{"formula": "CdTiO3", "sg": "Cmc2_1", "xc": "GGA-PBEsol", "lowest optical phonon at the zone centre (negative if imaginary) [cm⁻¹]": -97.94, "mean electronic relative permittivity": 6.783, "long-wavelength refractive index (mean over directions)": 2.604}
{"formula": "NiSiO3", "sg": "R-3", "case": "-0.75% uniaxial strain along [0001]", "xc": "rigid-ion Morse (force field)", "lowest optical phonon at the zone centre (negative if imaginary) [cm⁻¹]": 170.7}
{"formula": "PtIr2Cu3", "sg": "P-6m2", "case": "+2.25% biaxial strain in the (0001) plane", "xc": "HSE", "lowest optical phonon at the zone centre (negative if imaginary) [cm⁻¹]": 40.43}
{"formula": "Zr2Si3C5", "sg": "Imm2", "xc": "PET-OMat-S (machine-learned potential)", "lowest optical phonon at the zone centre (negative if imaginary) [cm⁻¹]": 122.6}